{"formula": "GaF3(01-12) at its fivefold site", "case": "reaction Ga* + 3 F* + 2 SiBr4(g) → Ga vacancy + GaFBr2(g) + 2 SiFBr3(g) at a top Ga atom (originally bonded to 5 F), cell area 2.01 nm²", "xc": "HSE06-D3(BJ)//r2SCAN+rVV10", "remark": "r2SCAN+rVV10 missed its lab check on which materials etch", "overall reaction energy, normalized per atom removed [eV]": 2.19}
{"formula": "(110) surface of iron with one adatom", "case": "reaction Fe* + 2 HCl(g) + PMe3(g) → FeCl2(PMe3)(g) + H2(g) at the added Fe atom (originally bonded to 4 Fe), cell area 1.44 nm²", "xc": "RPBE//r2SCAN+rVV10", "remark": "not checked against measurements", "overall reaction energy, normalized per atom removed [eV]": -1.31}
{"formula": "bulk solid AlF3", "sg": "R-3c", "case": "etch reaction AlF3(s) + 2 Hacnac(g) → AlF(acnac)2(g) + 2 HF(g) (acnac = 4-iminopent-2-en-2-olate)", "xc": "HSE06-D3(BJ)//r2SCAN+rVV10", "remark": "only r2SCAN+rVV10 has a lab check's verdict", "overall reaction energy, normalized per atom removed [eV]": 2.23}
{"formula": "FeF3(01-12) at its fivefold site", "case": "reaction Fe* + 3 F* + 3 Sn(acac)2(g) → Fe vacancy + Fe(acac)3(g) + 3 SnF(acac)(g) at a top Fe atom (originally bonded to 5 F), cell area 1.33 nm²", "xc": "r2SCAN+rVV10", "remark": "this method missed its lab check on which materials etch; another spin state is close in energy", "overall reaction energy, normalized per atom removed [eV]": 2.94}
{"formula": "CuCl (110) surface", "case": "reaction Cu* + Cl* + HCOOH(g) → Cu vacancy + Cu(HCOO)(g) + HCl(g) at a top Cu atom (originally bonded to 3 Cl), cell area 1.60 nm²", "xc": "RPBE//r2SCAN+rVV10", "remark": "r2SCAN+rVV10 missed its lab check on which materials etch; the whole slab distorted, so it may not be the real surface", "overall reaction energy, normalized per atom removed [eV]": 2.36}
{"formula": "bulk solid Fe2O3", "sg": "R-3c", "case": "etch reaction 1/2 Fe2O3(s) + 3 Hhfac(g) → Fe(hfac)3(g) + 1.5 H2O(g)", "xc": "rev-vdW-DF2//r2SCAN+rVV10", "remark": "only r2SCAN+rVV10 has a lab check's verdict; another spin state is close in energy", "overall reaction energy, normalized per atom removed [eV]": 0.04}
{"formula": "HfF4 (-111) surface", "case": "reaction Hf* + 4 F* + CH4(g) → Hf vacancy + HfF3(CH3)(g) + HF(g) at a top Hf atom (originally bonded to 6 F), cell area 1.78 nm²", "xc": "HSE06-D3(BJ)//r2SCAN+rVV10", "remark": "r2SCAN+rVV10 missed its lab check on which materials etch", "overall reaction energy, normalized per atom removed [eV]": 4.94}
{"formula": "SnF4 (001) surface", "case": "reaction Sn* + 4 F* + 3 CH3COOH(g) → Sn vacancy + SnF(CH3COO)3(g) + 3 HF(g) at a top Sn atom (originally bonded to 6 F), cell area 1.65 nm²", "xc": "RPBE//r2SCAN+rVV10", "remark": "r2SCAN+rVV10 missed its lab check on which materials etch", "overall reaction energy, normalized per atom removed [eV]": 1.43}